## La3YAl4S12 in Pm
r2SCAN results
calculated band gap Eg: 2.57 eV

## Sc2InAlN4 in R-3m, +1% uniaxial strain along [0001]
r2SCAN results
calculated band gap Eg: 1.78 eV